DFT results

| crystal | symmetry | system | theory | remark | result |
|---|---|---|---|---|---|
| Cu2CdSiS4 | #121 | - | GGA-PBEsol | doubtful | mean electronic dielectric constant ε_∞ 7.968; mean long-wavelength refractive index 2.823 |
| K3RbCdAs2 | #160 | - | r²SCAN+D3(BJ)-ATM | doubtful | mean electronic dielectric constant ε_∞ 4.770; mean long-wavelength refractive index 2.184 |
| Na2TaNbO6 | #44 | - | SOGGA | - | mean electronic dielectric constant ε_∞ 5.205; mean long-wavelength refractive index 2.281 |
| Sr2SiN2F2 | #164 | - | LDA | - | mean electronic dielectric constant ε_∞ 3.335; mean long-wavelength refractive index 1.826 |
| Mg3Hg3Se2S4 | #8 | - | GGA-PBEsol | doubtful | mean electronic dielectric constant ε_∞ 6.792; mean long-wavelength refractive index 2.606 |
| Cs2KRbAg2P2 | #6 | - | GGA-PBEsol | doubtful | mean electronic dielectric constant ε_∞ 6.949; mean long-wavelength refractive index 2.636 |
| SrPb4Se5 | #71 | - | GGA-PBEsol | doubtful | mean electronic dielectric constant ε_∞ 16.02; mean long-wavelength refractive index 4.002 |
| Ta3NbN4O4 | P1 | - | EV93 | - | mean electronic dielectric constant ε_∞ 8.723; mean long-wavelength refractive index 2.954 |
| BeCd2ZnSe4 | R3m | - | GGA-PBEsol | doubtful | mean electronic dielectric constant ε_∞ 7.375; mean κ_lat (T = 300 K) 3.474 W/(m·K); in-plane (⊥ c) lattice thermal conductivity at 300 K 4.042 W/(m·K); c-axis lattice thermal conductivity at 300 K 2.337 W/(m·K); orientation-averaged phonon thermal conductivity at 300 K for isotopically pure material 3.552 W/(m·K); mean long-wavelength refractive index 2.716 |
| PbHg2ZnS4 | #25 | - | GGA-PBEsol | doubtful | mean electronic dielectric constant ε_∞ 8.314; mean long-wavelength refractive index 2.883 |
| MgHfSiO5 | Cc | at 12 GPa | SOGGA | - | mean electronic dielectric constant ε_∞ 3.470; mean long-wavelength refractive index 1.863 |
| NaLiTiF6 | #149 | - | GGA-PBEsol | - | mean electronic dielectric constant ε_∞ 2.395; mean long-wavelength refractive index 1.548; birefringence (n_e − n_o) 0.020 |
| Ba2Ga4Te5Se3 | #6 | - | GGA-PBEsol | doubtful | mean electronic dielectric constant ε_∞ 8.083; mean long-wavelength refractive index 2.843 |
| Rb2NbSeCl5 | #107 | at p = 2 GPa | HLE16 | - | mean electronic dielectric constant ε_∞ 3.275; mean long-wavelength refractive index 1.810 |
| Al2AsSb | P-4m2 | - | GGA-PBEsol | doubtful | mean electronic dielectric constant ε_∞ 11.24; mean long-wavelength refractive index 3.353 |
| In2AlGaSe6 | #1 | - | GGA-PBEsol | doubtful | mean electronic dielectric constant ε_∞ 7.927; mean long-wavelength refractive index 2.816 |
| La4Se3SCl4 | #6 | under biaxial strain of +2.4% in the (001) plane | GGA-PBEsol | doubtful | mean electronic dielectric constant ε_∞ 7.004; mean long-wavelength refractive index 2.647 |
| YAgS2 | #5 | - | EV93 | - | mean electronic dielectric constant ε_∞ 6.743; mean long-wavelength refractive index 2.597 |
| NaLa2TaS3O3 | Pc | - | GGA-PBEsol | - | mean electronic dielectric constant ε_∞ 6.037; mean long-wavelength refractive index 2.457 |
| Ca2BrF3 | #224 | - | r²SCAN | - | mean electronic dielectric constant ε_∞ 2.519; mean long-wavelength refractive index 1.587; birefringence (n_e − n_o) 0.000 |
| SrCa3Sn2O8 | Pm | - | r²SCAN | - | mean electronic dielectric constant ε_∞ 3.668; mean long-wavelength refractive index 1.915 |
| AgAlSeS | #24 | - | GGA-PBEsol | - | mean electronic dielectric constant ε_∞ 6.746; mean long-wavelength refractive index 2.597 |
| Cs3Bi3SeS5 | #8 | - | r²SCAN | - | mean electronic dielectric constant ε_∞ 7.122; mean long-wavelength refractive index 2.669 |
| MgPb2S2Se | #139 | - | HLE16 | - | mean electronic dielectric constant ε_∞ 8.365; mean long-wavelength refractive index 2.892 |